Within DFT (r2SCAN), an O vacancy with 2 Al in place of 2 Hf beside it near the interface of monoclinic HfO2(001) on amorphous SiO2 (0.7 Å into the monoclinic HfO2 from interface 1) (remark: one site in one model; shallow levels aren't counted) is found to have a preferred charge state with EF at the top of the valence band of monoclinic HfO2 of 2 e and a thermodynamically stable charge q with EF at EC of monoclinic HfO2 of -2 e.